* a-InGaZnO (In:Ga:Zn = 2:3:1), O atom (bonded to 1 In and 3 Ga at 1.94 to 2.20 Å), quenched structure 2, no defects: r2SCAN meta-GGA (remark: such values missed their lab check; a learned potential made the glass) ¹⁷O C_Q 2.14 MHz, quadrupole asymmetry parameter η 0.10
* NiAl (CsCl structure) Σ3 (112)[1-10] STGB containing interstitial F, 2.49 solutes per nm² of boundary: LAK + Landauer transport (remark: the same calculation in r2SCAN missed its lab check on pure metals' clean boundaries; the solute changed the boundary's structure; may not be converged) change in specific resistance relative to the clean grain boundary 0.158 fΩ m², area-specific resistance 0.464 fΩ m², average probability of electron reflection 32.7 %, conductance per area from the Landauer formula 0.7037 ×10¹⁵ S/m²
* 4H-SiC (No. 186), Ti-for-Si substitution (Ti_Si), 4H polytype, charge -1, spin 1/2, on the quasi-cubic site of Si, about C1 symmetry, nucleus: Si with 4 C at 1.83 to 1.90 Å, 3.08 Å from the atom with the most spin, mean of 2 alike: DD-PBE0 on HSE06 geometries (remark: not fully relaxed; sensitive to the k-mesh) atomic spin population (Voronoi partitioning) 0.009 electrons
* gas-phase dissociation TiCpMe2 → TiCpMe + CH3: CCSD(T)//ωB97X-D3(BJ) (remark: not checked against measurements) bond dissociation energy at 0 K 2.59 eV